r2SCAN gives an unsupported 1.14-nm-thick nanosheet with (110) faces, made of cubic copper in No. 225 (9 atomic planes, ordered array of 5.5 O adatoms per nm² on the upper surface, at 300 K, current flow in the [1-10] direction, resolved by projecting onto atom-centered spheres) a fraction of the ballistic conductance carried by the adsorbed O atoms of 4.6 %, a ballistic conductance projected onto layer 1 from the top, normalized to the total of 9.3 %, a ballistic conductance projected onto layer 2 from the top, normalized to the total of 8.9 %, a ballistic conductance projected onto layer 3 from the top, normalized to the total of 10.2 %, a ballistic conductance projected onto layer 4 from the top, normalized to the total of 10.7 % and a ballistic conductance projected onto layer 5 from the top, normalized to the total of 11.9 %.
r2SCAN predicts that a freestanding [10-10]-oriented nanowire, 0.82 nm in diameter, of trigonal ditantalum nitride in No. 164 (21-atom Ta<sub>14</sub>N<sub>7</sub> repeat unit, axial transport at 300 K, atomic-sphere projection) (remark: magnetic here, unlike the bulk, perhaps spuriously; another spin state competes) has a G<sub>undercoordinated</sub>/G<sub>total</sub> (ballistic) of 63.0 %.
r2SCAN gives a freestanding [111]-oriented nanowire, 0.94 nm in diameter, of cubic osmium monosilicide in No. 221 (28-atom Os<sub>14</sub>Si<sub>14</sub> repeat unit, axial transport at 300 K, atomic-sphere projection) a G<sub>undercoordinated</sub>/G<sub>total</sub> (ballistic) of 86.0 %.
r2SCAN predicts that an unsupported 0.64-nm-thick nanosheet with (111) faces, made of cubic triniobium aluminide in No. 223 (thickness 9 atomic layers, two Al-terminated surfaces, T = 300 K, I ∥ [10-1], resolved by atomic-sphere weights) has a proportion of the total ballistic conductance G<sub>bal</sub> in atomic plane 1 from the top (a plane of aluminum) of 1.1 %, a proportion of the total ballistic conductance G<sub>bal</sub> in atomic plane 2 from the top (a plane of niobium) of 29.9 %, a proportion of the total ballistic conductance G<sub>bal</sub> in atomic plane 3 from the top (a plane of aluminum) of 0.6 %, a proportion of the total ballistic conductance G<sub>bal</sub> in atomic plane 4 from the top (a plane of niobium) of 18.3 % and a proportion of the total ballistic conductance G<sub>bal</sub> in atomic plane 5 from the top (a plane of aluminum) of 0.2 %.
r2SCAN gives a free-standing 3.9 nm thick (100) film of PtAl in P213 (32 atomic layers, both faces Al/Pt-terminated and cut 0.92 Å above the next Al/Pt layer, 300 K, current along the more conductive in-plane <100> axis, by projection on atomic spheres) a fraction of the ballistic conductance carried by layer 13 from the top (Al/Pt) of 2.3 %, a fraction of the ballistic conductance carried by layer 14 from the top (Al/Pt) of 2.6 %, a fraction of the ballistic conductance carried by layer 15 from the top (Al/Pt) of 2.5 %, a fraction of the ballistic conductance carried by layer 16 from the top (Al/Pt) of 2.7 %, a fraction of the ballistic conductance carried by layer 17 from the top (Al/Pt) of 2.5 % and a fraction of the ballistic conductance carried by layer 18 from the top (Al/Pt) of 2.7 %.
r2SCAN gives an unsupported 2.9-nm-thick nanosheet with (110) faces, made of cubic molybdenum in No. 229 (13 atomic planes, ordered array of 7.1 F adatoms per nm² on the upper surface, at 300 K, current flow in the [1-1-1] direction, resolved by projecting onto atom-centered spheres) a ballistic conductance projected onto layer 6 from the top, normalized to the total of 7.5 %, a ballistic conductance projected onto layer 7 from the top, normalized to the total of 7.4 %, a ballistic conductance projected onto layer 8 from the top, normalized to the total of 7.5 %, a ballistic conductance projected onto layer 9 from the top, normalized to the total of 7.2 %, a ballistic conductance projected onto layer 10 from the top, normalized to the total of 7.3 % and a ballistic conductance projected onto layer 11 from the top, normalized to the total of 7.2 %.
r2SCAN gives an unsupported 1.83-nm-thick nanosheet with (110) faces, made of tetragonal titanium aluminide in No. 123 (indices of the four-atom cell, 13 atomic layers, Al-terminated on both faces, 300 K, current along [1-10], projected onto atomic spheres) (remark: magnetic here, unlike the bulk, perhaps spuriously; functionals differ widely on its moments) a proportion of the total ballistic conductance G<sub>bal</sub> in atomic plane 7 from the top (a plane of aluminum) of 0.9 %, a proportion of the total ballistic conductance G<sub>bal</sub> in atomic plane 8 from the top (a plane of titanium) of 16.6 %, a proportion of the total ballistic conductance G<sub>bal</sub> in atomic plane 9 from the top (a plane of aluminum) of 0.9 %, a proportion of the total ballistic conductance G<sub>bal</sub> in atomic plane 10 from the top (a plane of titanium) of 12.9 %, a proportion of the total ballistic conductance G<sub>bal</sub> in atomic plane 11 from the top (a plane of aluminum) of 0.8 % and a proportion of the total ballistic conductance G<sub>bal</sub> in atomic plane 12 from the top (a plane of titanium) of 16.7 %.
r2SCAN gives an unsupported 0.61-nm-thick nanosheet with (110) faces, made of cubic Mo<sub>3</sub>Al in No. 223 (7-atomic-layer slab, Mo-terminated on both sides, unrelaxed spacing of 0.87 Å to the subsurface Al layer, T = 300 K, transport along [001], projected onto atomic spheres) (remark: magnetic here, unlike the bulk, perhaps spuriously; functionals differ widely on its moments) a proportion of the total ballistic conductance G<sub>bal</sub> in atomic plane 7 from the top (a plane of molybdenum) of 25.3 %.
r2SCAN gives a freestanding [110]-oriented nanowire, 0.84 nm in diameter, of tetragonal ditantalum silicide in No. 140 (30-atom Ta<sub>20</sub>Si<sub>10</sub> repeat unit, axial transport at 300 K, atomic-sphere projection) (remark: partly reconstructed from the ideal cut; magnetic here, unlike the bulk, perhaps spuriously; very sensitive to the Fermi level; another spin state competes) a G<sub>undercoordinated</sub>/G<sub>total</sub> (ballistic) of 92.0 %.
r2SCAN predicts that a free-standing 2.9 nm thick (10-11) film of Ti in P63/mmc (26 atomic layers, both faces Ti-terminated and cut 0.37 Å above the next layer, 300 K, current along [1-210], by projection on atomic spheres) (remark: magnetic here, unlike the bulk, perhaps spuriously; functionals differ widely on its moments) has a ballistic conductance projected onto layer 19 from the top, normalized to the total of 4.0 %, a ballistic conductance projected onto layer 20 from the top, normalized to the total of 4.0 %, a ballistic conductance projected onto layer 21 from the top, normalized to the total of 3.9 %, a ballistic conductance projected onto layer 22 from the top, normalized to the total of 3.8 %, a ballistic conductance projected onto layer 23 from the top, normalized to the total of 3.1 % and a ballistic conductance projected onto layer 24 from the top, normalized to the total of 3.0 %.
r2SCAN predicts that an unsupported 2.9-nm-thick nanosheet with (100) faces, made of cubic purple gold in No. 225 (thickness 19 atomic layers, two Al-terminated surfaces, T = 300 K, I ∥ [011], resolved by atomic-sphere weights) has a proportion of the total ballistic conductance G<sub>bal</sub> in atomic plane 1 from the top (a plane of aluminum) of 6.5 %, a proportion of the total ballistic conductance G<sub>bal</sub> in atomic plane 2 from the top (a plane of gold) of 6.4 %, a proportion of the total ballistic conductance G<sub>bal</sub> in atomic plane 3 from the top (a plane of aluminum) of 3.7 %, a proportion of the total ballistic conductance G<sub>bal</sub> in atomic plane 4 from the top (a plane of gold) of 6.0 %, a proportion of the total ballistic conductance G<sub>bal</sub> in atomic plane 5 from the top (a plane of aluminum) of 3.7 % and a proportion of the total ballistic conductance G<sub>bal</sub> in atomic plane 6 from the top (a plane of gold) of 6.3 %.
r2SCAN predicts that an unsupported 4.02-nm-thick nanosheet with (0001) faces, made of hexagonal rhenium in No. 194 (18 atomic layers thick, [11-20] transport at 300 K, states projected onto atom-centered spheres) (remark: a lower magnetic state may have been missed) has a ballistic conductance projected onto layer 7 from the top, normalized to the total of 5.7 %, a ballistic conductance projected onto layer 8 from the top, normalized to the total of 5.5 % and a ballistic conductance projected onto layer 9 from the top, normalized to the total of 5.6 %.